First-principles data

inverse perovskite InTi3N by DFT-LDA (remark: doubtful: it includes the strain energy of another functional's geometry) => ΔHf -1.18 eV/atom
AlGa4N2As3 (R3m) by DFT-LDA => ΔHf -0.35 eV/atom